Calculated properties

Within r²SCAN+rVV10, Ag2S3 [C2/c] is found to have a formation energy per atom of 0.01 eV/atom.
Within HSEsol, Cd₇Mg₈P₃₂PtSn₁₆ [No. 81] is found to have a formation energy per atom of -0.25 eV/atom.
C₃Nb₂Sc [No. 164] was studied in DFT (r2SCAN), where its formation energy per atom equals -0.73 eV/atom.
Within DFT (r2SCAN), BGa₄Ni₁₂ [No. 229] is found to have a formation energy per atom of -0.29 eV/atom.